[r2SCAN] rhombohedral Al9Nb4Zr2Mg2Sc3 (No. 160): bulk elastic modulus = 111 GPa
[r2SCAN+U] triclinic Ti3Cu2O7 (No. 2): bulk elastic modulus = 147 GPa
[r2SCAN] rhombohedral Zr3MgCeN6 (No. 160): bulk elastic modulus = 173 GPa
[r2SCAN] Sc4Cu3Ag (Im-3m): bulk elastic modulus = 94 GPa
[r2SCAN] tetragonal Al2Ni3Si3 (No. 129): bulk elastic modulus = 162 GPa
[r2SCAN] tetragonal Pd4Lu3Er4 (No. 139): bulk elastic modulus = 73 GPa
[r2SCAN] rhombohedral Gd2NH (No. 166): bulk elastic modulus = 94 GPa
[r2SCAN] tetragonal ZnRhLaSi2 (No. 119): bulk elastic modulus = 122 GPa